Crystal  Space group  System  Functional  Result
CsMg(BF4)3  R-3  -  DFT (r2SCAN)  magnetic moment 0.00 μB per atom
Y₂LiO₃  Cmmm  -  DFT (r2SCAN)  formation enthalpy -3.07 eV per atom
Bi₇AlO₁₈B₄  P3̄  no spin  r2SCAN+rVV10  formation enthalpy -1.85 eV per atom
RaTe₃  P4₂/ncm  -  r2SCAN+rVV10  cell volume per atom 37.9 A^3/atom
Ni₂Ba₃O₅  C2  -  r2SCAN+U  formation enthalpy -2.10 eV per atom
Be₅Zn₇Si₆O₂₄  P1  -  hybrid DFT (HSE06)  calculated direct band gap 5.74 eV; volumetric mass density 3.88 g/cm3; energy relative to competing phases 25 meV per atom
Ni₉CuO₁₀  P1̄  -  r2SCAN+U  bulk modulus B 209 GPa
GeSeS  Pmmn  -  r2SCAN+rVV10  magnetic moment 0.00 μB per atom